First-principles data

the Sr-terminated orthorhombic perovskite-type strontium hafnate (010)–platinum(001) interface was studied in r2SCAN+rVV10, where its spacing equals 2.38 Å.
Within r2SCAN+rVV10, a film of MgAg(100) on A15 tungsten(100) is found to have a work of separation of 3.20 J/m², a shortest distance across of 2.74 Å and a contact potential of -0.97 eV.
Within a dielectric-dependent hybrid+SOC, a β-(Al₀.₁₂₅Ga₀.₈₇₅)₂O₃/β-Al₁.₂₅In₀.₅Ga₀.₂₅O₃ heterostructure, strained to β-Ga₂O₃ (010) is found to have an electron barrier from the first layer into the second of 0.185 eV, a computed first layer's gap of 5.240 eV and a computed second layer's gap of 5.590 eV.
Within r2SCAN+rVV10, the lithium niobate-type lithium niobate (112̄0)–iron(110) interface is found to have a spacing of 1.35 Å.
Within r2SCAN with HSE06 band edges, the interface between ZrMo₂ and O-terminated diamond(110) (remark: this method failed its lab check) is found to have an electron barrier of 3.35 eV and a hole barrier of 1.94 eV.
Within DFT (r2SCAN), the interface between Au₂Ga and diamond(001) is found to have an interface energy of 3.90 J/m².
Within r2SCAN with HSE06 band edges, the interface between TiIr and zinc oxide (101̄0) (remark: this method failed its lab check) is found to have an electron barrier of 0.04 eV and a hole barrier of 2.46 eV.
Within DFT (r2SCAN), the interface between dinickel silicide and germanium(001) is found to have an interface energy of 1.30 J/m².
Within HSE06+SOC, an In₀.₅Al₀.₅As₀.₇₅P₀.₂₅/indium phosphide heterostructure, strained to InP (001) is found to have an electron barrier from the first layer into the second of -0.325 eV, a hole barrier from the first layer into the second of 0.120 eV, a computed first layer's gap of 1.588 eV and a computed second layer's gap of 1.384 eV.
Within r2SCAN+rVV10, a film of molybdenum phosphide (0001) on rhombohedral molybdenum disulfide (0001) (remark: this method failed a lab check: work of separation) is found to have a work of separation of 2.53 J/m².
Y3Si5 on AlSb(001) was studied in r2SCAN with HSE06 band edges (remark: this method failed a lab check: a barrier's change between two contacts on one III–V crystal; this method failed a lab check: a barrier's change between two nitrides or other such compounds on Si or Ge), where its electron barrier equals 0.70 eV and its hole barrier equals 0.87 eV.
the Hf-terminated orthorhombic perovskite-type strontium hafnate (101)–rhodium(111) interface was studied in r2SCAN+rVV10 with HSE06 band edges, where its electron barrier equals 3.03 eV.
Within r2SCAN+rVV10, P-3m1 Ti2O(0001) on Fd-3m C(111) is found to have a shortest distance across of 2.08 Å.
the AuZn(110)/beryllium oxide (112̄0) interface was studied in r2SCAN+rVV10 with HSE06 band edges (remark: this method failed a lab check: a barrier's change between two metals on one substrate), where its electron barrier equals 5.30 eV and its hole barrier equals 4.29 eV.
a film of potassium magnesium fluoride (100) on lanthanum oxyfluoride (001) was studied in r2SCAN+rVV10, where its work of separation equals 1.47 J/m², its shortest distance across equals 1.88 Å and its interface dipole equals -1.88 eV.
Within a dielectric-dependent hybrid+SOC, a potassium niobate/LaAl₀.₂₅In₀.₇₅O₃ heterostructure, strained to Ba₀.₅Pb₀.₅TiO₃ (001) is found to have a hole barrier from the first layer into the second of -0.208 eV, a computed first layer's gap of 2.929 eV and a computed second layer's gap of 5.352 eV.